DFT results

Formula; Symmetry; System; Theory; Remark; Result
splitting of MoO2(C2H4)Cl* into co-products MoO2Cl* and C2H4* on the (110) face of molybdenum; -; -; harmonic transition-state theory on RPBE//rev-vdW-DF2; -; "log10 of the forward rate constant in s⁻¹ at 200 °C 6.8; log10 of the forward rate constant in s⁻¹ at 300 °C 8.0; log10 of the forward rate constant in s⁻¹ at 400 °C 8.8; log₁₀(k_−1/s⁻¹), reverse step, per site with θ = 1 for each reacting adsorbate, T = 300 °C 4.0"
amorphous InGaZnO_x (In/Ga/Zn molar ratio 3/1/1); -; In atom (bonded to 6 O at 2.11 to 2.23 Å), pristine, quenched model 4; r²SCAN; "such values missed their lab check, which had only other elements; a learned potential made the glass"; "indium-115 quadrupolar coupling C_Q 170 MHz; ηQ 0.80"
otherwise H-covered (000-1) surface of 4H-SiC; -; reaction SiH2Cl2(g) → SiH2Cl* + Cl* (dissociative adsorption) at two neighbouring top atoms (bare C and bare C), lateral cell area of 0.98 nm²; RPBE//r2SCAN+rVV10; "r2SCAN+rVV10 missed its lab check on barriers; a barrierless path may exist; a spin crossing wasn't calculated; its electronic state is in doubt"; "activation barrier relative to the adsorbed state 0.49 eV; ΔETS with reactants at infinite separation as reference 0.68 eV; backward reaction barrier 2.44 eV; overall energy barrier (largest rise from any state to a later one) 0.68 eV"
In-Zn-O in the amorphous phase (In:Zn at. ratio 1:1); -; "O atom (bonded to 1 In and 3 Zn; 3.69 Å from the defect) at interstitial H (charge -1; as H on metal; nearest metals Zn at 1.7 Å, In at 1.8 Å, Zn at 2.5 Å, In at 2.8 Å and Zn at 3.3 Å)"; r²SCAN; "not checked against measurements; a learned potential made the glass; usually not the lowest form at this charge; without the cell's charged background, about 0.2 eV higher per unit of positive charge; with the core hole its sign may differ"; "O 1s XPS binding energy shift (initial-state approximation) referenced to the mean of all O sites in the defect-free film 0.26 eV; ΔEB(O 1s, initial state) with respect to the same site in the defect-free cell 0.12 eV"
amorphous InGaZnO_x (In/Ga/Zn molar ratio 5/1/6); -; "Zn atom (bonded to 4 O and 1 H; to 4 O without the defect; 2.21 Å from the defect) at interstitial H (charge -1; as H on metal; nearest metals In at 1.8 Å, Zn at 2.2 Å, Zn at 2.5 Å, Zn at 3.2 Å and In at 3.3 Å)"; r²SCAN; "such values missed their lab check; a learned potential made the glass; usually not the lowest form at this charge; the sign means little, as η is near 1"; "⁶⁷Zn NMR quadrupolar coupling parameter C_Q 23.5 MHz; ηQ 0.95"
β-silicon nitride; -; interstitial C atom, charge -2, on the N site with 3 Si at 1.73 to 1.74 Å, atom: C with 1 N at 1.50 Å and 3 Si at 1.80 to 1.83 Å, part of the defect; r²SCAN; -; QTAIM atomic charge of C in the ground state -1.84 e
O⁻ + CoI dissociation channel of isolated CoOI⁻; -; -; ωB97M-V//ωB97X-D3(BJ); "not checked against measurements; unsure, as CCSD(T) disagrees"; D(0 K) 5.31 eV
unsupported (011) nanosheet comprising 8 cationic layers of orthorhombic Pca21-HfO2; -; polar axis [001], HF-covered surfaces (3 HF/37 Å² each); r2SCAN+rVV10; not checked against measurements; "mean QTAIM charge of the cations in cation plane 1 from the surface at the positive end of the polarization 2.69 e; mean QTAIM charge of the cations in cation plane 2 from the surface at the positive end of the polarization 2.67 e; mean QTAIM charge of the cations in cation plane 3 from the surface at the positive end of the polarization 2.66 e; mean QTAIM charge of the cations in cation plane 4 from the surface at the positive end of the polarization 2.66 e; mean QTAIM charge of the cations in cation plane 5 from the surface at the positive end of the polarization 2.66 e; mean QTAIM charge of the cations in cation plane 6 from the surface at the positive end of the polarization 2.66 e"
tetragonal (P42/nmc) ZrO2:Gd,F with Gd at a cation-site fraction of 6.25% and F at an anion-site fraction of 3.12%; -; unstressed, disorder represented by a single Zr30Gd2O62F2 quasirandom cell; HSE; "not checked against measurements; 4f levels left out"; calculated energy gap (counting any defect levels) 5.75 eV
diamond cubic silicon; Fd-3m, cubic; interstitial As atom, total magnetic moment 1 μB for q = 0 and 0 μB for q = -1; DD-r2SCAN; such values missed their lab check; "vertical transition energy for radiative electron capture, initial charge state 0 0.27 eV; vertical photoionization energy for electron emission from charge state -1 0.51 eV; vertical optical emission energy, defect to valence band, charge -1 before capture 0.64 eV; vertical photoionization energy for hole emission from charge state 0 0.88 eV"
gaseous AlHF; -; name: fluorohydridoaluminium; binary-encounter-Bethe (BEB) theory on Hartree-Fock orbitals with an ωB97M-V threshold; not checked against measurements; "k_ion (Maxwellian electrons, kBT = 2 eV) 2.8e-16 m³/s; k_ion (Maxwellian electrons, kBT = 3 eV) 1.7e-15 m³/s; k_ion (Maxwellian electrons, kBT = 5 eV) 8.3e-15 m³/s; k_ion (Maxwellian electrons, kBT = 10 eV) 3.6e-14 m³/s"
gas-phase ion-pair formation e⁻ + triaz → (CH3)2CHNN⁻ (as loosely held pieces) + NiPr⁺ (rearranged) + e⁻; -; parent molecule: the neutral radical of the 1,3-diisopropyltriazenido ligand; ωB97M-V//ωB97X-D3(BJ); not checked against measurements; thermochemical threshold Eth(0 K) 7.43 eV
vacancy of W beside O on Se's site in free-standing monolayer 2H-WSe2; -; -; r2SCAN+rVV10 with spin–orbit coupling; such values missed their lab check; "trap level Et − Ev (-/2-) 1.58 eV; trap depth Ec − Et (-/2-) -0.17 eV; vacuum-referenced (-1/-2) charge transition level -3.51 eV"
tetragonal ZrSiO4 (zirconium orthosilicate); I41/amd, tetragonal; F-for-O substitution; DD-RSH-CAM; this method missed its lab check; "trap level Et − Ev (+/-) 6.56 eV; trap depth Ec − Et (+/-) 1.42 eV"
an isolated pair of neutral Mg and Au atoms; -; lowest electronic state found, head-on collision, by centre-of-mass energy; scalar-relativistic ωB97M-V; not checked against measurements; "closest-approach distance at 1 eV 1.901 Å; closest-approach distance at 3 eV 1.774 Å; closest-approach distance at 10 eV 1.555 Å; closest-approach distance at 30 eV 1.312 Å; closest-approach distance at 100 eV 1.038 Å; closest-approach distance at 300 eV 0.790 Å"
pseudomorphic Os overlayer on bare WC(0001)-W; -; -; r2SCAN+rVV10 in VASP; this method missed its lab check on wetting; first-layer binding energy per atom with respect to isolated gas-phase atoms (positive if bound) 8.57 eV